[r2SCAN+rVV10] adsorbed ruthenium cluster of 4 atoms on single-layer MoS2, best structure from the search, no reaction with the substrate (remark: this method missed its lab check; rests on an intact structure that is metastable against reacting with the surface): E_2 + E_2 − E_N (adsorbed clusters, N the total number of atoms) = 2.82 eV
[RPBE] Ni_4 on O-terminated TiN(111), O filling every site of the next N layer, best structure from the search, no reaction with the substrate (remark: the same calculation in r2SCAN+rVV10 missed its lab check; rests on an intact structure that is metastable against reacting with the surface; an idealized termination): E_2 + E_2 − E_N (adsorbed clusters, N the total number of atoms) = 3.05 eV
[r2SCAN+rVV10] adsorbed ruthenium cluster of 4 atoms on single-layer WS2, best structure from the search, no reaction with the substrate (remark: this method missed its lab check; rests on an intact structure that is metastable against reacting with the surface): E_2 + E_2 − E_N (adsorbed clusters, N the total number of atoms) = 3.28 eV
[HSE06+D3(BJ)//r2SCAN+rVV10] Ni_4 on the α-cristobalite SiO2(101) surface, surface F concentration 4.9 nm⁻², best structure from the search, no reaction with the substrate (remark: the same calculation in r2SCAN+rVV10 missed its lab check; rests on an intact structure that is metastable against reacting with the surface; the program warned about an electronic state): E_2 + E_2 − E_N (adsorbed clusters, N the total number of atoms) = 1.75 eV
[HSE06+D3(BJ)//r2SCAN+rVV10] 4-atom Co nanocluster on a single-layer 1T-HfS2 nanosheet, best structure from the search, no reaction with the substrate (remark: the same calculation in r2SCAN+rVV10 missed its lab check; rests on an intact structure that is metastable against reacting with the surface; the program warned about an electronic state): E_2 + E_2 − E_N (adsorbed clusters, N the total number of atoms) = 0.23 eV